First-principles data

fluorite-type In2Au, Ge_In, on 1 of 16 sublattice sites
functional: r2SCAN+SOC
D(E) averaged from about 0.4 eV below to about 0.4 eV above E_F: 0.313 states/eV per atom